Te (space group P3121, #152) / HSE06 / theoretical Eg (direct) 0.837 eV; vs measured: band gap 0.33 eV (0 K)